First-principles data

AlGa2N3 [Cmc21, no. 36], temperature: 300, grain: 20
functional: r²SCAN
lattice thermal conductivity in its best direction at 300 K by the Boltzmann equation in r2SCAN: 124.67 W/(m K)
mean lattice thermal conductivity with one isotope of each element at 300 K by the Boltzmann equation in r2SCAN: 126.66 W/(m K)
share of the heat-carrying phonons' scattering that is by four-phonon collisions at 300 K by the Boltzmann equation in r2SCAN: 2.5 %
free path beyond which half of the heat is carried at 300 K by the Boltzmann equation in r2SCAN: 659.1 nm
lattice thermal conductivity along a at 300 K by the Boltzmann equation in r2SCAN: 112.79 W/(m K)
lattice thermal conductivity along b at 300 K by the Boltzmann equation in r2SCAN: 121.09 W/(m K)

Cu2MgSiTe4 [I-42m, no. 121]
functional: DD-r²SCANH with spin-orbit coupling
excess of the least direct gap over the band gap by DD-r2SCANH: 0.10 eV

BFeSi [Cmcm, no. 63]
functional: r²SCAN
density: 5.26 g/cm³
energy above competing phases: 291 meV/atom
cohesive energy: 5.11 eV/atom
states at Fermi level: 0.33 per eV per atom

1T-Cl2Fe [P-3m1, no. 164]
functional: r²SCAN+rVV10
calculated least direct gap: 0.30 eV

Bi2FeGd6 [P-62m, no. 189]
functional: r²SCAN
largest atomic moment: 7.52 μB
magnetisation: 2.05 T
lead of parallel spins over the best other order: -129 meV per magnetic atom

O24Sb14W [P1, no. 1]
functional: r²SCANh, of the electrons alone, at long wavelengths
birefringence: 0.054
refractive index: 1.960

antifluorite Li2Te
functional: r²SCAN
net moment: 0.00 μB per atom

GeO8Si3 [P3221, no. 154]
functional: r²SCAN
lattice thermal conductivity in its best direction at 300 K by the Boltzmann equation in r2SCAN: 7.90 W/(m K)

Ag3ZnIn [P-1]
functional: r²SCAN, from the optical spectrum
plasma energy of the free electrons: 6.79 eV

Sc2Si2O7 [P21/m]
functional: r²SCAN
density: 3.48 g/cm³
energy above competing phases: 64 meV/atom
cohesive energy: 6.77 eV/atom
measured: Sc2Si2O7 (thortveitite, C2/m): density = 3.3 g/cm³

HoScO3 [Pnma]
functional: HSE06, on the structure from r²SCAN, of the electrons alone, at long wavelengths
birefringence in HSE06: 0.049
refractive index in HSE06: 2.020

Nb5Sb4 [I4/m, no. 87]
functional: r²SCAN with the coupling to phonons
Sommerfeld coefficient γ in r2SCAN: 14.70 mJ/(mol K²)

CrFO4Y [C2/m, no. 12]
functional: r²SCAN+U
volume: 14.9 Å³ per atom

NbW5 [Cmmm, no. 65]
functional: r²SCAN, from the optical spectrum
plasma energy of the free electrons: 6.86 eV

Li2MnS4Si(100) slab [I-4, no. 82]
functional: r²SCAN
surface energy: 0.66 J/m²

Hf5LuSi4 [Amm2, no. 38]
functional: r²SCAN
volume: 18.5 Å³ per atom

Co2Ge2La2N [C2/m, no. 12]
functional: r²SCAN
bulk modulus: 94 GPa

O5SSn [Pnma, no. 62]
functional: HSE
calculated least direct gap: 4.44 eV
density: 4.16 g/cm³
energy above competing phases: 25 meV/atom

GeSb4SnZn2 [I-4, no. 82]
functional: HSE
calculated band gap: 0.48 eV

Cu3Se2S [Cmcm], (110) surface
functional: r²SCAN
surface energy: 0.43 J/m²

Cu2HgO4(211) slab [I41/a, no. 88]
functional: r²SCAN
surface energy: 1.04 J/m²

Na2Ti2As2O [I4/mmm]
functional: r²SCAN
net moment: 0.00 μB per atom

MnPd3Ti4 [P4/mmm, no. 123]
functional: r²SCAN
shear modulus: 57 GPa
Young's modulus: 153 GPa

S5Sn6(010) slab [C2/m, no. 12]
functional: r²SCAN+rVV10
work function: 3.86 eV